Simulation summary

Within TASK, an In vacancy close to the interface between Al$_{2}$O$_{3}$ and the In-terminated InP(001) surface (1.2 Å into the InP from interface 1, the upper cation-terminated (001) face of InP against Al$_{2}$O$_{3}$, site bonded to 2 O + 2 P) (remark: one site in one model; the same calculation in HSE06 missed its lab check) is found to have a transition level above valence band of InP (-1/-3) of 1.53 eV.